HSEsol run on AgAlMg2Te4 [I-42m, tetragonal] (remark: without LO-TO splitting) finished: top zone-centre optical mode = 316 cm⁻¹
DFT (r2SCAN) run on CdGeNa2O4 [I-4, tetragonal] (remark: without LO-TO splitting) finished: top zone-centre optical mode = 740 cm⁻¹